{"formula": "Y5AgCu2", "sg": "I4/mcm", "case": "neutral Cu vacancy, 32-atom cell", "xc": "HSE06", "density of states within about 0.4 eV of the Fermi energy [states/eV per atom]": 0.951}
{"formula": "In₂GaP₂As", "sg": "P3̄m1, no. 164", "case": "neutral P vacancy (V_P), vs. pure elements, 24 atoms/cell", "xc": "MACE-MPA-0 (machine-learned potential)", "formation energy [eV]": 0.0}
{"formula": "TaCo₄Ag", "sg": "F4̄3m, no. 216", "case": "neutral Co vacancy (V_Co), 24 atoms per supercell", "xc": "PBEsol", "average outward relaxation of the first-neighbor shell around the defect [Å]": -0.064, "maximum displacement of a host atom from its unrelaxed position [Å]": 0.072}
{"formula": "(110)-oriented CaY₂Au₂CuIn₃ surface", "sg": "Amm2, no. 38", "case": "film thickness 5.4 Å", "xc": "r2SCAN", "vacuum work function [eV]": 3.5}